Calculated properties

Task: estimate the harmonic transition-state theory on optB88-vdW//rev-vdW-DF2 result for the dissociation step *Mo(PF2)2(PF3) → *Mo(PF2)(PF3) + *PF2 on the (110) facet of Mo (remark: the same calculation in rev-vdW-DF2 missed its lab check on barriers; further bonds break past the saddle).
Answer: log10 of the reverse rate coefficient in s⁻¹ per surface site at 300 °C, for unit coverages of the reacting species 6.7